Computed values

1. the reaction SiHCl3* → SiCl3* + H* on Si-terminated MnP-type RhSi(011) (axes b < a < c): optB88-vdW//rev-vdW-DF2 (remark: not checked against measurements) reaction energy with each species adsorbed separately -0.94 eV